Calculated properties

Ga₃NPAs (space group P3m1)
functional: PET-OMAD-S (machine-learned potential)
lowest optical phonon at the zone centre (negative if imaginary): 55.05 cm⁻¹

CuAu-ordered InGaSb2 (space group P-4m2), +1.2% uniaxial strain along [100]
functional: GGA-PBEsol
lowest optical phonon at the zone centre (negative if imaginary): 41.88 cm⁻¹

Ga2Al2N3Sb (space group Pm)
functional: PET-MAD-S 1.6 (machine-learned potential)
lowest optical phonon at the zone centre (negative if imaginary): 88.36 cm⁻¹

cadmium(II) iodide, ultrathin sheet
functional: MACE-MPA-0 (machine-learned potential)
lowest optical phonon at the zone centre (negative if imaginary): 44.03 cm⁻¹

In₂Zn₂O₅ (space group P6₃/mmc)
functional: SevenNet-0 (machine-learned potential)
lowest optical phonon at the zone centre (negative if imaginary): 31.91 cm⁻¹

PbGeO2 (space group P4/nmm)
functional: LDA
lowest optical phonon at the zone centre (negative if imaginary): -79.31 cm⁻¹

MoSSe, ultrathin sheet
functional: LDA
lowest optical phonon at the zone centre (negative if imaginary): 132.4 cm⁻¹

MgCd2ZnS4 (space group P3m1)
functional: GGA-PBEsol
lowest optical phonon at the zone centre (negative if imaginary): 33.33 cm⁻¹
mean electronic relative permittivity: 5.596
long-wavelength refractive index (mean over directions): 2.365